First-principles data

ilmenite CdSnO3 (space group R-3, no. 148), +3% biaxial strain in the (11-20) plane
functional: PET-MAD-S 1.6 (machine-learned potential)
volume: 13.4 Å³/atom